First-principles data

crystal & space group & case & theory & remark & result \\
\hline
Zr$_{2}$Co$_{2}$Ag & Immm & +0.75% (001) biaxial strain & PBEsol & - & electronic density of states near the Fermi level (within about 0.2 eV) 0.881 states/eV per atom; spin polarisation near the Fermi level -5.45 %; highest spin moment of any atom 0.267 μB; energy relative to the unstrained structure 1.242 meV/atom; average in-plane stress (tensile positive) 1.580 GPa \\
MgSc$_{2}$Pd$_{3}$ & P4/mmm & uniaxially strained by +3.6% along [110] & TPSS & doubtful & electronic density of states near the Fermi level (within about 0.2 eV) 0.509 states/eV per atom \\
TiNbGe & Pmm2 & - & PBEsol & - & electronic density of states near the Fermi level (within about 0.2 eV) 0.532 states/eV per atom; Voigt–Reuss–Hill shear modulus 53.91 GPa; Hill-averaged Young's modulus 145.7 GPa; ⟨ρλ⟩ (orientational average) 17.47 10⁻¹⁶ Ω m²; Poisson's ratio from the Hill-averaged bulk and shear moduli 0.351; polycrystalline longitudinal sound velocity 5.690 km/s \\
CaAg$_{4}$P$_{2}$ & Cmmm & -1.6% (001) biaxial strain & r²SCAN+D3(BJ)-ATM & - & electronic density of states near the Fermi level (within about 0.2 eV) 0.226 states/eV per atom; energy relative to the unstrained structure 4.043 meV/atom; average in-plane stress (tensile positive) -2.320 GPa \\
C49 TiSi2 & Cmcm & +3% uniaxial strain along [001] & rMS-RPBEl & - & electronic density of states near the Fermi level (within about 0.2 eV) 0.264 states/eV per atom; energy relative to the unstrained structure 10.53 meV/atom; uniaxial stress (tension positive) 7.816 GPa \\
α-Zr & - & applied [11$\bar{2}$0]–[0001] shear of +4.5% & SCAN & - & electronic density of states near the Fermi level (within about 0.2 eV) 0.950 states/eV per atom; average Fermi velocity 3.359 10⁵ m/s \\
CuAl$_{4}$Si & R$\bar{3}$m & in the PtAl$_{4}$Si lattice & revTPSS & - & electronic density of states near the Fermi level (within about 0.2 eV) 0.331 states/eV per atom \\
ordered Sn$_{0.5}$Si$_{0.125}$Ge$_{0.375}$ & Pmm2 & applied [001]–[100] shear of +2.25% & LDA & - & electronic density of states near the Fermi level (within about 0.2 eV) 0.125 states/eV per atom; energy relative to the unstrained structure 1.465 meV/atom; shear stress component 0.775 GPa \\